First-principles data

Within PET-OMat-S (machine-learned potential), Al substituting for Zn in Cu9Zn2Ge (P4/mmm) (1 in 8) is found to have a substitution energy of -0.47 eV.
A cobalt-for-iridium substitution (Co_Ir) (5-fold site) in LaIr₂SnGe (Cmme, no. 67) (1 of 12 replaced) was studied in r²SCAN+rVV10, where its substitution energy equals 0.96 eV.
Within HSE, a silicon-for-aluminum substitution (Si_Al) (site 1 of 2) in In₃Ga₃Al₂As₈ (Cm, no. 8) (1 of 6 replaced) (remark: doubtful: it includes the strain energy of another functional's geometry) is found to have a substitution energy of 2.16 eV.
Within SCAN+rVV10, a copper-for-mercury substitution (Cu_Hg) in HgSe (P4₂/mnm, no. 136) (1 of 16 replaced) (remark: doubtful: it includes the strain energy of another functional's geometry) is found to have a substitution energy of 0.44 eV.
A phosphorus-for-bismuth substitution (P_Bi) in GeBi₂Te₄ (R3̄m, no. 166) (1 of 8 replaced) was studied in r²SCAN (remark: doubtful: it includes the strain energy of another functional's geometry), where its substitution energy equals 1.23 eV.
Within DFT-LDA, an antimony-for-germanium substitution (Sb_Ge) in Zr₅SnGe₂ (Fmmm, no. 69) (1 of 8 replaced) (remark: doubtful: it includes the strain energy of another functional's geometry) is found to have a substitution energy of 0.39 eV.
Within r²SCAN+SOC, a palladium-for-silver substitution (Pd_Ag) in Mg₃La₄Ag (P4/mmm, no. 123) (1 of 4 replaced) (remark: doubtful: it includes the strain energy of another functional's geometry) is found to have a substitution energy of -1.01 eV.
A boron-for-indium substitution (B_In) in zinc blende InP (F4̄3m, no. 216) (1 of 16 replaced) was studied in GGA-PBEsol, where its substitution energy equals 1.11 eV.
Within MS-B86bl, a phosphorus-for-selenium substitution (P_Se) (site 2 of 2) in Cd₃SSe₂ (P31m, no. 157) (1 of 12 replaced) (remark: doubtful: it includes the strain energy of another functional's geometry) is found to have a substitution energy of 2.27 eV.
Within r²SCAN, a tin-for-antimony substitution (Sn_Sb) (next to 1 Al and 3 Ga) in Ga₅Al₃As₆Sb₂ (Pm, no. 6) (1 of 4 replaced) (remark: doubtful) is found to have a substitution energy of 0.95 eV.
Within PET-OMat-S (machine-learned potential), a manganese-for-iron substitution (Mn_Fe) in CoFe (P6̄m2, no. 187) (1 of 18 replaced) (remark: doubtful: the cells may differ in a second way, such as a distortion that only some of them made, so their differences needn't come from the stated change) is found to have a substitution energy of -0.40 eV.
Within MS1, a thallium-for-aluminum substitution (Tl_Al) (next to 2 Al and 10 Pt) in Pt₅Al₃ (Pbam, no. 55) (1 of 12 replaced) (remark: doubtful: it includes the strain energy of another functional's geometry) is found to have a substitution energy of 3.25 eV.
Within GGA-PBEsol, a ruthenium-for-titanium substitution (Ru_Ti) in Ti₂C (I4₁/amd, no. 141) (1 of 16 replaced) is found to have a substitution energy of 1.37 eV.
Within TM, Hf substituting for Ba in Ba2CuO3 (Immm) (1 in 10) (remark: doubtful: it includes the strain energy of another functional's geometry) is found to have a substitution energy of -1.90 eV.
Within GGA-PBEsol, Sn substituting for Ti (14-fold site) in Ti (P6/mmm) (1 in 36) is found to have a substitution energy of -1.15 eV.
Within MACE-MPA-0 (machine-learned potential), a cobalt-for-niobium substitution (Co_Nb) in NbRh (P4/mmm, no. 123) (1 of 16 replaced) is found to have a substitution energy of 0.30 eV.